First-principles data

| crystal | symmetry | system | method | remark | result |
|---|---|---|---|---|---|
| HfSSe | Pm, #6 | (001) plane strained biaxially by -0.5% | PBE+D3(BJ) | - | total energy per atom referenced to zero strain 0.613 meV/atom; mean in-plane stress σ_∥ (positive = tensile) -0.787 GPa |
| AgCu2Sn | Pm | +3.6% uniaxial strain along [001] | r2SCAN meta-GGA | doubtful | total energy per atom referenced to zero strain 2.919 meV/atom |
| Zr3Ge3N8 | R3, #146 | (0001) plane strained biaxially by -2% | r2SCAN meta-GGA | - | total energy per atom referenced to zero strain 8.094 meV/atom; mean in-plane stress σ_∥ (positive = tensile) -5.138 GPa |
| PbSnSeTe | P4/mmm, #123 | +3% [001] uniaxial strain, lateral dimensions fixed | DFT-LDA | - | total energy per atom referenced to zero strain 10.47 meV/atom; applied uniaxial stress (σ > 0 for tension) 3.643 GPa |
| NbMnLi2O4 | Imma, #74 | under biaxial strain of +1.5% in the (010) plane, other dimensions fixed | MACE-MPA-0 (machine-learned potential) | - | total energy per atom referenced to zero strain 3.445 meV/atom; mean in-plane stress σ_∥ (positive = tensile) 3.377 GPa |
| AlCu | Pmmn | +2.4% biaxial strain in the (010) plane | EAM (force field) | doubtful: it relaxed to a cell whose proportions differ from the given one's by over 8% | total energy per atom referenced to zero strain 3.731 meV/atom; mean in-plane stress σ_∥ (positive = tensile) 1.577 GPa |
| anatase-type zirconia | - | under biaxial strain of +3% in the (001) plane, other dimensions fixed | DFT (PBE) | - | total energy per atom referenced to zero strain 30.54 meV/atom; mean in-plane stress σ_∥ (positive = tensile) 10.52 GPa |
| ordered PbS0.2Te0.8 | I4/mmm, #139 | applied [001]–[100] shear of +3.38% | GFN1-xTB (tight binding) | - | total energy per atom referenced to zero strain 1.334 meV/atom; σ_shear 0.433 GPa |
| TaNbN2 | Ama2 | -1.6% biaxial strain in the (100) plane | DFT (PBE) | - | total energy per atom referenced to zero strain 13.89 meV/atom; mean in-plane stress σ_∥ (positive = tensile) -12.91 GPa |
| L12 Cu3Pd | - | (001) plane strained biaxially by -3% | PET-MAD-S 1.6 (machine-learned potential) | - | total energy per atom referenced to zero strain 13.24 meV/atom; mean in-plane stress σ_∥ (positive = tensile) -6.519 GPa |
| InYN2 | Cm, #8 | (010) plane strained biaxially by +2.4% | DFT (PBEsol) | doubtful | total energy per atom referenced to zero strain 15.79 meV/atom |
| ordered Sn0.5Ge0.5O2 | I4_1md, #109 | under biaxial strain of +3% in the (001) plane, other dimensions fixed | rigid-ion Morse (force field) | - | total energy per atom referenced to zero strain 28.09 meV/atom; mean in-plane stress σ_∥ (positive = tensile) 12.72 GPa |
| ordered Mg0.5Zn0.5O | P3m1, #156 | under biaxial strain of +2% in the (10-10) plane, other dimensions fixed | PBE+D3 | - | total energy per atom referenced to zero strain 7.620 meV/atom; mean in-plane stress σ_∥ (positive = tensile) 4.633 GPa |
| CuCoLa2Sb4 | P-4m2, #115 | under biaxial strain of +1.5% in the (001) plane, other dimensions fixed | MACE-MPA-0 (machine-learned potential) | - | total energy per atom referenced to zero strain 5.215 meV/atom; mean in-plane stress σ_∥ (positive = tensile) 2.168 GPa |
| hexagonal boron nitride | - | +0.8% strain applied along the [1-100] axis | rev-vdW-DF2 | - | total energy per atom referenced to zero strain 1.421 meV/atom; applied uniaxial stress (σ > 0 for tension) 6.602 GPa |
| ordered Na0.5Li0.5SbSe2 | Pmm2, #25 | +2% [001] uniaxial strain, lateral dimensions fixed | PET-OMAD-S (machine-learned potential) | - | total energy per atom referenced to zero strain 1.292 meV/atom; applied uniaxial stress (σ > 0 for tension) 0.732 GPa |
| 2H-gallium phosphide | - | under biaxial strain of +4.5% in the (11-20) plane, other dimensions fixed | GFN1-xTB (tight binding) | - | total energy per atom referenced to zero strain 42.50 meV/atom; mean in-plane stress σ_∥ (positive = tensile) 6.049 GPa |
| Cu3Ag2Se4 | P-43m, #215 | (001) plane strained biaxially by -0.8% | DFT (PBEsol) | - | total energy per atom referenced to zero strain 0.381 meV/atom; mean in-plane stress σ_∥ (positive = tensile) -0.340 GPa |
| AuCsBr2Cl | Cm, #8 | (100) plane strained biaxially by -2% | PET-OMat-S+D3(BJ) (machine-learned potential) | - | total energy per atom referenced to zero strain 2.765 meV/atom; mean in-plane stress σ_∥ (positive = tensile) -0.685 GPa |
| α-quartz silica | - | (0001) plane strained biaxially by -1.2% | DFT (PBEsol) | - | total energy per atom referenced to zero strain 1.362 meV/atom; mean in-plane stress σ_∥ (positive = tensile) -0.990 GPa |
| ordered Ba0.5Sr0.5TiO3 | P4/mmm, #123 | under biaxial strain of +2.4% in the (100) plane, other dimensions fixed | rigid-ion Morse (force field) | - | total energy per atom referenced to zero strain 15.04 meV/atom; mean in-plane stress σ_∥ (positive = tensile) 7.550 GPa |
| β-brass (ZnCu) | Pm-3m, #221 | under biaxial strain of -3.6% in the (110) plane, other dimensions fixed | SevenNet-l3i5 (machine-learned potential) | - | total energy per atom referenced to zero strain 31.40 meV/atom; mean in-plane stress σ_∥ (positive = tensile) -12.13 GPa |
| GeScSbTe4 | I-4m2, #119 | +0.75% strain applied along the [001] axis | MACE-MPA-0 (machine-learned potential) | - | total energy per atom referenced to zero strain 0.397 meV/atom; applied uniaxial stress (σ > 0 for tension) 0.541 GPa |
| ordered Hf0.5Zr0.5SSe | P-3m1, #164 | (0001) plane strained biaxially by -1% | PBE+D3(BJ) | - | total energy per atom referenced to zero strain 1.878 meV/atom; mean in-plane stress σ_∥ (positive = tensile) -1.117 GPa |